Computed values

Ga$_2$Al$_6$N$_6$AsP (space group #8), +3% uniaxial strain along [100]; LAK (remark: doubtful: the gap is so narrow that the bands may be crossed or inverted); calculated lowest direct bandgap 0.112 eV